DFT results

| compound | space group | system | theory | remark | result | measured |
|---|---|---|---|---|---|---|
| LiCu2F5 | Cmcm | (001) surface, 4.9 Å film | r2SCAN | - | max. atomic spin moment ms 0.738 μB | - |
| Na2Li2Ta3NbO12 | R3, rhombohedral | - | PBE | doubtful: it includes the strain energy of another functional's geometry | enthalpy of mixing ΔH_mix from the R3 end members NaLiNb2O6 and NaLiTa2O6 1.464 meV/atom | - |
| cobalt nickel silicide Co2NiSi6 | P-3m1, trigonal | (11-20) facet, 3.8 Å thick film | LDA | - | electronic density of states near the Fermi level (within about 0.2 eV) 0.486 states/eV per atom | - |
| manganese zinc sulfide MnZnS2 | P3m1, trigonal | (11-20) facet, 7.7 Å thick film | LDA | not the ground state | total magnetic moment per atom 1.25 μB/atom | - |
| MoSi2-type OsAl2 | - | biaxially strained by -1.6% in the (001) plane | r2SCAN | - | calculated width of the largest electronic gap close to EF 0.497 eV; calculated energy gap between occupied and unoccupied states 0.497 eV | - |
| SrTiO3 (strontium titanate) | R3m, rhombohedral | vanadium-for-Ti substitution, x_V = 25% | r2SCAN | - | calculated width of the largest electronic gap close to EF 1.562 eV; calculated energy gap between occupied and unoccupied states 0.000 eV | undoped SrTiO3 (cubic perovskite, Pm-3m): band gap 3.18 eV |
| niobium selenide Nb2Se3 | P21/m, monoclinic | (010) facet, 3.4 Å thick film | PBEsol | - | electronic density of states near the Fermi level (within about 0.2 eV) 1.073 states/eV per atom | - |
| scandium indium aluminum nitride ScIn2Al3N6 | Cm, monoclinic | - | PBE | - | Debye temperature from elastic wave velocities 546.2 K | - |
| cubic spinel germanium nitride | - | Al-for-Ge substitution (Al_Ge) (4-fold site), 1 out of 12 | PBE | - | substitution energy -1.08 eV | - |
| Ge2BiSb3Te8 | Pm, monoclinic | nanosheet, 1L | HSE06@PBE | - | calculated Eg 0.69 eV | - |
| zinc cadmium arsenide Zn3CdAs8 | C222, orthorhombic | - | PBEsol | doubtful: the gap is so narrow that the bands may be inverted | directionally averaged hole effective mass (harmonic mean) 0.192 mₑ | - |
| Ba3HfTi2O9 | Pmm2 | neutral O vacancy (site 3 of 6), 30-atom cell | PBE | doubtful: the moment doesn't fit the electron count, so bands are partly filled on this k-mesh | total spin moment per cell 1.668 μB; max. atomic spin moment ms 0.293 μB | - |
| calcium cadmium fluoride CaCdF4 | P4/mmm, tetragonal | (101) facet, 12.7 Å thick film | PBE | - | calculated minimum direct band gap 4.224 eV | - |
| scandium gold germanide ScAuGe | P4/nmm, tetragonal | (100) facet, 11.9 Å thick film | PBE | - | calculated Eg 0.00 eV | - |
| Si2GeSn | Pm, monoclinic | +1.5% in-plane biaxial strain, (010)-oriented (hexagonal parent {11-20}) | HSE06 | - | calculated energy gap between occupied and unoccupied states 0.084 eV | - |
| YSc2InN4 | I-4m2 | (100) surface, 6.9 Å film | PBEsol | - | surface energy γ 1.08 J m-2 | - |
| TaWS4 | P-6m2 | I substituting for S (next to 3 Ta), 1 in 16 | PBEsol | - | electronic density of states near the Fermi level (within about 0.4 eV) 0.248 states/eV per atom | - |
| calcium aluminum silicide CaAlSi | - | thin (11-20)-oriented layer, slab thickness of about 10 Å, indexed in the ordered cell, Ca atoms nearest the surface replaced with Ba | r2SCAN | - | electron work function 3.12 eV | - |
| Si7Ge | P-43m, cubic | - | PBE | - | atomic volume 20.8 Å3/atom | - |
| MgZn2S2Se (11-20) surface | P3m1, trigonal | 5.9 Å thick film | PW91 | - | IP 5.91 eV | - |
| titanium germanide TiGe | P63/mmc, hexagonal | (0001) facet, 12.7 Å thick film | PBE | - | ⟨dNN⟩ 2.527 Å; slab thickness between the outermost nuclei 10.33 Å; separation of the closest pair of atoms 2.477 Å | - |
| AlSb (aluminum antimonide) | I-4m2, tetragonal | (100) facet, 8.2 Å thick film | LDA | - | electron work function 4.61 eV | AlSb (zincblende, F-43m): work function 4.86 eV |
| SnGeN2 (010) surface | Ima2, orthorhombic | 11.7 Å thick film | HSE06 | - | electron affinity χ 3.56 eV | - |
| orthorhombic rhodium germanide (001) surface | - | 6.5 Å thick film | r2SCAN | - | electron work function 4.72 eV | - |